{"compound": "InAlS₃(10-10)", "space_group": "R-3, rhombohedral", "system": "3.7-Å-thick slab", "method": "DFT-LDA", "remark": "doubtful: it includes the strain energy of another functional's geometry", "γ_surf [J m-2]": 0.39}
{"compound": "Al₂PAs(010)", "space_group": "Cm, monoclinic", "system": "9.9-Å-thick slab", "method": "GGA-PBE", "γ_surf [J m-2]": 0.79}
{"compound": "TiZrCN(110)", "space_group": "P4/mmm, tetragonal", "system": "11.2-Å-thick slab", "method": "r²SCAN+rVV10", "remark": "doubtful: it includes the strain energy of another functional's geometry", "γ_surf [J m-2]": 1.61}
{"compound": "MgAg3", "space_group": "I4/mmm", "system": "(100) surface, 4.1 Å film", "method": "r²SCAN", "remark": "doubtful: it includes the strain energy of another functional's geometry", "γ_surf [J m-2]": 1.03}